Computed values

tetragonal Pb<sub>2</sub>SnSi<sub>13</sub> (P-42m, tetragonal); DFT (r2SCAN); C<sub>44</sub> 62.63 GPa; Hill-averaged Poisson ratio 0.228; polycrystalline longitudinal sound velocity 6.031 km s⁻¹; polycrystalline transverse sound velocity 3.579 km s⁻¹; θ<sub>D</sub>^el 415.4 K
rhombohedral ZrPbIn<sub>2</sub>O<sub>6</sub> (R3, rhombohedral); r2SCAN0; photon energy at which the absorption coefficient reaches 10 μm⁻¹ 5.170 eV; spectral reflectance at 589 nm 12.25 %; refractive index at 589 nm 2.077; extinction coefficient at 589 nm 0.000; refractive index at 193 nm 2.773; extinction coefficient at 193 nm 0.571
orthorhombic Pd<sub>2</sub>PtCo (Pmmm, orthorhombic); HSEsol; magnetic moment 0.8 μ_B/atom
tetragonal V<sub>5</sub>Te<sub>4</sub> (I4/m, tetragonal); hybrid DFT (HSE06) (remark: doubtful); magnetic moment 0.1 μ_B/atom
trigonal VTiHfTe<sub>6</sub> (P3m1, trigonal); HSE06+D3(BJ); calculated bandgap 0.0 eV
tetragonal ZnLi<sub>3</sub>Co<sub>8</sub>Ge<sub>4</sub> (I4/mmm, tetragonal); DFT (PBEsol); a-axis length 5.672 Å; lattice parameter c 11.02 Å; volumetric mass density 7.942 g/cc; mean NN distance 2.404 Å
orthorhombic InPt<sub>6</sub>Pd<sub>2</sub> (Imm2, orthorhombic); r2SCAN+SOC; calculated bandgap 0.0 eV
LuScO3 (R3c); hybrid DFT (HSE06); calculated bandgap 6.3 eV
rhombohedral In<sub>2</sub>KCsF<sub>6</sub> (R3, rhombohedral), (10-10) plane strained biaxially by +0.8%; CHGNet 0.3.0+D3(BJ) (machine-learned potential); strain energy 0.125 meV atom⁻¹; average in-plane normal stress (+ tensile, − compressive) 0.132 GPa
tetragonal AgSr<sub>2</sub>LiO<sub>4</sub> (P4/mmm, tetragonal); DFT (PBEsol); a-axis length 5.682 Å; lattice parameter c 3.370 Å; volumetric mass density 5.404 g/cc; mean NN distance 2.159 Å
Cd2LaRh (Cmcm); PET-MAD-S 1.6 (machine-learned potential); lowest Γ-point phonon frequency excluding acoustic modes (imaginary reported as negative) 61.54 1/cm
FrK2Ag3Sb2 (R-3m); DFT (r2SCAN); Hill shear modulus 11.53 GPa; polycrystalline Young's modulus (Hill) 29.21 GPa; C<sub>11</sub> 34.37 GPa; C<sub>12</sub> 13.21 GPa; C<sub>13</sub> 15.15 GPa
cubic Fe<sub>3</sub>LiC (Pm-3m, cubic); SevenNet-l3i5 (machine-learned potential); bulk modulus B 142 GPa
post-perovskite manganese metagermanate; DFT (r2SCAN) (remark: not the ground state); ΔH<sub>f</sub> -1.8 eV atom⁻¹
rhombohedral Ga<sub>4</sub>CdSb<sub>4</sub>Se (R3m, rhombohedral); DFT (r2SCAN); m<sub>h</sub>* (harmonic average over directions) 0.066 m0
hexagonal ZnSn<sub>2</sub>N (P6<sub>3</sub>/mmc, hexagonal), at the lattice parameters of Ti<sub>2</sub>ZnN; LAK; D(E) averaged from about 0.2 eV below to about 0.2 eV above E<sub>F</sub> 0.283 states/eV per atom